{"compound": "amorphous InGaZnO4 with a low mass density of 5.53 g cm⁻³", "system": "O atom (bonded to 1 Ga and 2 Zn; 3.68 Å from the defect) at an O vacancy (charge 0; the missing O was bonded to 2 In and 1 Zn; nearest metals In at 1.6 Å, In at 1.9 Å, Zn at 3.4 Å, Zn at 3.4 Å and Zn at 3.5 Å)", "method": "r²SCAN", "remark": "such values missed their lab check; a learned potential made the glass", "nuclear quadrupole coupling constant C_Q of ¹⁷O [MHz]": -4.72, "asymmetry parameter η of the electric field gradient tensor": 0.76}